First-principles data

We ran scalar-relativistic PBE0 on the phosphorus–scandium neutral-atom pair in isolation (lowest electronic state found, head-on collision, by centre-of-mass energy) (remark: not checked against measurements) and found that its r_min at 1 eV is 1.700 Å, its r_min at 3 eV is 1.620 Å, its r_min at 10 eV is 1.432 Å, its r_min at 30 eV is 1.198 Å, its r_min at 100 eV is 0.938 Å and its r_min at 300 eV is 0.687 Å.

When an isolated pair of neutral Pd and I atoms (lowest electronic state found, head-on collision, by centre-of-mass energy) is calculated with scalar-relativistic Hartree-Fock (remark: not checked against measurements), the r_min at 1000 eV is 0.724 Å and the r_min at 3000 eV is 0.522 Å.

We ran scalar-relativistic CCSD(T) on the molybdenum–mercury neutral-atom pair in isolation (lowest electronic state found, head-on collision, by centre-of-mass energy) (remark: not checked against measurements) and found that its r_min at 1 eV is 2.339 Å, its r_min at 3 eV is 2.127 Å, its r_min at 10 eV is 1.843 Å, its r_min at 30 eV is 1.550 Å, its r_min at 100 eV is 1.234 Å and its r_min at 300 eV is 0.981 Å.

When an isolated pair of neutral As and In atoms (lowest electronic state found, head-on collision, by centre-of-mass energy) is calculated with scalar-relativistic LDA (remark: not checked against measurements), the r_min at 1 eV is 1.864 Å, the r_min at 3 eV is 1.769 Å, the r_min at 10 eV is 1.594 Å, the r_min at 30 eV is 1.375 Å, the r_min at 100 eV is 1.117 Å and the r_min at 300 eV is 0.892 Å.

When the copper–cadmium neutral-atom pair in isolation (lowest electronic state found, head-on collision, by centre-of-mass energy) is calculated with scalar-relativistic PBE0 (remark: not checked against measurements), the r_min at 1000 eV is 0.617 Å and the r_min at 3000 eV is 0.4467 Å.

We ran scalar-relativistic ωB97M-V on the argon–calcium neutral-atom pair in isolation (lowest electronic state found, head-on collision, by centre-of-mass energy) (remark: not checked against measurements) and found that its r_min at 1000 eV is 0.4675 Å and its r_min at 3000 eV is 0.3032 Å.

When the iron–bismuth neutral-atom pair in isolation (lowest electronic state found, head-on collision, by centre-of-mass energy) is calculated with scalar-relativistic r²SCAN (remark: not checked against measurements), the r_min at 1000 eV is 0.664 Å and the r_min at 3000 eV is 0.4844 Å.

We ran scalar-relativistic ωB97M-V on the tellurium–lutetium neutral-atom pair in isolation (lowest electronic state found, head-on collision, by centre-of-mass energy) (remark: not checked against measurements) and found that its r_min at 1 eV is 2.045 Å, its r_min at 3 eV is 1.968 Å, its r_min at 10 eV is 1.797 Å, its r_min at 30 eV is 1.557 Å, its r_min at 100 eV is 1.253 Å and its r_min at 300 eV is 0.988 Å.

We ran scalar-relativistic LDA on the sodium–nickel neutral-atom pair in isolation (lowest electronic state found, head-on collision, by centre-of-mass energy) (remark: not checked against measurements) and found that its r_min at 1 eV is 1.644 Å, its r_min at 3 eV is 1.496 Å, its r_min at 10 eV is 1.282 Å, its r_min at 30 eV is 1.075 Å, its r_min at 100 eV is 0.844 Å and its r_min at 300 eV is 0.621 Å.

When the chlorine–thallium neutral-atom pair in isolation (lowest electronic state found, head-on collision, by centre-of-mass energy) is calculated with scalar-relativistic PBE0 (remark: not checked against measurements; lacks spin-orbit coupling, which matters here), the r_min at 1 eV is 1.829 Å, the r_min at 3 eV is 1.759 Å, the r_min at 10 eV is 1.605 Å, the r_min at 30 eV is 1.389 Å and the r_min at 100 eV is 1.105 Å.

When the chlorine–argon neutral-atom pair in isolation (lowest electronic state found, head-on collision, by centre-of-mass energy) is calculated with scalar-relativistic LDA (remark: not checked against measurements), the r_min at 1 eV is 2.049 Å, the r_min at 3 eV is 1.836 Å, the r_min at 10 eV is 1.538 Å, the r_min at 30 eV is 1.235 Å, the r_min at 100 eV is 0.959 Å and the r_min at 300 eV is 0.697 Å.

We ran scalar-relativistic ωB97M-V on the iron–iridium neutral-atom pair in isolation (lowest electronic state found, head-on collision, by centre-of-mass energy) (remark: not checked against measurements) and found that its r_min at 300 eV is 0.854 Å, its r_min at 1000 eV is 0.646 Å and its r_min at 3000 eV is 0.4691 Å.